compound	symmetry	theory	hybrid-functional (HSE06) electron affinity at the most stable facet [eV]
LiAsTeO$_{6}$(10-10) surface	P321	HSE06, with the vacuum from r2SCAN+rVV10	6.16